Calculated properties

ZnBeSe₂ (space group I4̄2d, tetragonal)
functional: a calculation of effective masses (r²SCAN on HSE06's structure, without spin-orbit coupling)
electron density-of-states effective mass: 0.25 m_0
density of states effective mass of holes m_dh: 1.37 m_0
⟨m_h*⟩: 0.65 m_0
minimum CB to CB+1 separation ΔE_min around the CBM: 0.01 eV
m*_e along the lightest axis: 0.22 m_0
maximum directional electron effective mass: 0.30 m_0

Sr2SiS4 (space group P21/m)
functional: r²SCAN+rVV10, without spin-orbit coupling, at 300 K
electron density-of-states effective mass: 1.11 m_0
density of states effective mass of holes m_dh: 2.26 m_0

chalcopyrite BeSiAs₂
functional: r²SCAN, without spin-orbit coupling, at 300 K
electron density-of-states effective mass: 1.04 m_0
density of states effective mass of holes m_dh: 0.97 m_0

InAl₂As₃ (space group Cc, monoclinic)
functional: r²SCAN, without spin-orbit coupling, at 300 K
electron density-of-states effective mass: 0.11 m_0
density of states effective mass of holes m_dh: 1.39 m_0

CdGeAsP (space group I2₁2₁2₁, orthorhombic)
functional: r²SCAN+rVV10
electron density-of-states effective mass: 0.07 m_0
density of states effective mass of holes m_dh: 0.32 m_0
minimum CB to CB+1 separation ΔE_min around the CBM: 0.71 eV
m*_e along the lightest axis: 0.06 m_0
maximum directional electron effective mass: 0.08 m_0
splitting between the spin-up and spin-down conduction band minima: 0.00 eV

Tl₃TaSe₄ (thallium tantalum selenide) (space group I4̄3m, cubic)
functional: r²SCAN+rVV10
electron density-of-states effective mass: 2.79 m_0
density of states effective mass of holes m_dh: 3.45 m_0
minimum CB to CB+1 separation ΔE_min around the CBM: 0.00 eV
m*_e along the lightest axis: 0.80 m_0
maximum directional electron effective mass: 0.80 m_0
splitting between the spin-up and spin-down conduction band minima: 0.00 eV

8H-silicon carbide (space group P6₃mc, hexagonal)
functional: r²SCAN+rVV10
electron density-of-states effective mass: 0.87 m_0
density of states effective mass of holes m_dh: 2.41 m_0
minimum CB to CB+1 separation ΔE_min around the CBM: 0.05 eV
m*_e along the lightest axis: 0.33 m_0
maximum directional electron effective mass: 0.61 m_0
splitting between the spin-up and spin-down conduction band minima: 0.00 eV
lab value: SiC (phase not stated): electron mass 0.6 m_e

Ba₂Ho(BO₃)₂Cl (space group P2₁/m, monoclinic)
functional: r²SCAN+rVV10
electron density-of-states effective mass: 1.25 m_0
density of states effective mass of holes m_dh: 3.64 m_0
minimum CB to CB+1 separation ΔE_min around the CBM: 0.03 eV
m*_e along the lightest axis: 0.77 m_0
maximum directional electron effective mass: 1.42 m_0
splitting between the spin-up and spin-down conduction band minima: 0.00 eV